Formula & Space group & Case & Functional & Remark & Result \\
\hline
tungsten trisulfide & Pm-3m, cubic & - & TPSS & - & incompressibility 100 GPa \\
ZnIn2SnO6 & P-6m2 & at 15 GPa & r2SCAN & - & a-axis length 3.455 angstrom; unit cell dimension c 11.41 angstrom; volumetric mass density 7.173 g cm⁻³; average nearest-neighbor distance 1.990 angstrom; d_min(Zn–first shell) 1.986 angstrom; maximum first-shell bond length around zinc 1.995 angstrom \\
CdMg4SSe4 & Imm2, orthorhombic & - & PBEsol & - & CBM effective mass 0.19 m0 \\
ZrPtSi & Pnma, orthorhombic & +1.5% [100]/[001] shear strain & PBEsol & - & calculated band gap 0.00 eV \\
Co3Rh & P-6m2, hexagonal & - & WC & - & density of electronic states g(E) within roughly 0.2 eV on either side of the Fermi level 1.063 states/eV per atom; avg. Fermi velocity vF 3.042 10⁵ m/s; spin polarization around the Fermi energy -26.48 %; largest single-site spin moment (m_max) 1.714 Bohr magnetons \\
PbCdTe2 & P-6m2, hexagonal & under 3 GPa pressure & rev-vdW-DF2 & - & density of electronic states g(E) within roughly 0.2 eV on either side of the Fermi level 0.468 states/eV per atom \\
AgYSe2 & P3m1, trigonal & - & PBEsol & - & harmonic average of the effective mass of holes over crystal directions 0.457 m0 \\
LaAgPb5 & P4/mmm, tetragonal & (001) biaxial strain, ε = -0.75% & PBE & - & density of electronic states g(E) within roughly 0.2 eV on either side of the Fermi level 0.481 states/eV per atom; mean in-plane stress (negative in compression) -0.268 GPa \\
Mn2PdPtNi4 & Pmm2, orthorhombic & - & r2SCAN & doubtful: it includes the strain energy of another functional's geometry & heat of formation -0.28 eV/atom \\
AuInTe2 & R-3m & - & PBE & - & min. optical phonon freq. at Γ (imag. as negative) 42.93 cm⁻¹ \\
zirconium diselenide & P21/c, monoclinic & - & PBEsol & - & volume 22.7 Å³ per atom \\
Cd2ZnSe2Te & Immm, orthorhombic & - & LDA & doubtful: it includes the strain energy of another functional's geometry & heat of formation -0.33 eV/atom \\